First-principles data

DFT (PBEsol) predicts that monoclinic Bi2 S3 Sb1 Sc6 [No. 12] (-0.8% uniaxial strain along [010]) (remark: without LO-TO splitting) has a highest phonon wavenumber at q = 0 (without LO–TO splitting) of 316 1/cm.